{"compound": "NaRhZrO4 (sodium rhodium zirconium oxide)", "space_group": "#74", "system": "point defect Al_Zr", "method": "r2SCAN with HSE06 band edges", "remark": "further charges may be stable", "photoluminescence linewidth at 300 K for recombination of a conduction-band electron with the defect in charge state 0 [eV]": 0.51}
{"compound": "monoclinic HfO2", "space_group": "P21/c", "system": "Lu on Hf's site next to Ti on Hf's site", "method": "HSE06", "(2+/+) charge transition level above the VBM [eV]": 0.16, "(2+/+) charge transition level below the CBM [eV]": 5.53, "(+/0) charge transition level above the VBM [eV]": 0.31, "(+/0) charge transition level below the CBM [eV]": 5.37, "(0/-) charge transition level above the VBM [eV]": 0.49, "(0/-) charge transition level below the CBM [eV]": 5.20}